Computed values

We ran hybrid DFT (HSE06) on Ni3GaTe2 in P63/mmc, #194 and found that its calculated band gap is 0.00 eV.